formula & space group & theory & remark & result \\
\hline
AcPO4 & Cmcm, orthorhombic & r2SCAN & - & cell volume per atom 15 Å3/atom \\
Heusler Pd2HfSn & Fm-3m, cubic & r2SCAN & - & formation energy from the elements -0.7 eV atom⁻¹ \\
Na3Dy(BO3)2 & P2_12_12_1, orthorhombic & r2SCAN & - & cell volume per atom 12 Å3/atom \\
LiVAs & Pnma, orthorhombic & r2SCAN & - & cell volume per atom 15 Å3/atom \\
K2PbSnO3 & R3m, rhombohedral & HSE06 & - & calculated smallest direct gap 2.07 eV; volumetric mass density 4.80 g/cc \\
Ga2TeSe4 & I4/m & r2SCAN+rVV10 & without LO-TO splitting & maximum zone-center phonon frequency (no LO-TO splitting) 289 cm⁻¹ \\
ZrTi2S6 & C2/m, monoclinic & r2SCAN+rVV10 & - & static εr 71 \\
Ca2MnZnSb2F2 & P-4m2 & r2SCAN & - & volumetric mass density 5.03 g/cc; formation energy ΔEcp relative to the most competing phases 19 meV atom⁻¹; cohesive energy per atom 3.92 eV atom⁻¹ \\
CsKCdPb & P21/m & r2SCAN & - & magnetic moment 0.0 μ_B/atom \\
rocksalt ScC & - & r2SCAN & - & magnetic moment 0.0 μ_B/atom \\
Sr2As & I4/mmm, tetragonal & r2SCAN+rVV10 & - & width of the energy window where the principal components of Re ε differ in sign 0.27 eV; chroma √(a*² + b*²) 11; lightness L* 59; colour coordinate a* 0.00; b* value -11; lowest principal plasma energy 0.49 eV \\
CsLaO2 & P63/mmc & PBEsol & - & formation energy from the elements -2.6 eV atom⁻¹ \\